First-principles data

Task: estimate the r²SCAN result for PdAu2Ga6 in I4/mmm.
Answer: shear modulus 18 GPa and Young's modulus 50 GPa

Q: What does r²SCAN give for Ga₉Pb₂Bi₉ in R3m, No. 160?
A: The net moment is 0.00 μB per atom.